VH (vanadium monohydride) (No. 66) was studied in PET-MAD-S 1.6 (machine-learned potential), where its ΔHf equals -0.2 eV per atom. Sc₂Pd₂AgAu (No. 38) was studied in RPA@r2SCAN, where its ΔHf equals -0.7 eV per atom.